TaW2Mo (F-43m) / PBEsol / density of states within about 0.2 eV of the Fermi level: 0.413 states/eV per atom / mean Fermi velocity: 7.881 10⁵ m/s / shear modulus (Hill average): 128.0 GPa / Young's modulus (Hill average): 334.2 GPa / elastic constant C11: 490.1 GPa / elastic constant C12: 184.8 GPa
Au₅AgAl (#123) / HISS+SOC / theoretical band gap: 0.00 eV
TaMoB2 (Amm2) / r2SCAN / lattice constant a: 3.117 Å / lattice constant b: 3.227 Å / lattice constant c: 8.553 Å / density: 11.53 g/cm³ / mean distance to the nearest neighbour: 2.112 Å
PtAu₅ (#65), (100)-plane biaxial strain: -3.6% / SevenNet-l3i5 (machine-learned potential) (remark: without LO-TO splitting) / highest zone-center phonon frequency: 141 cm-1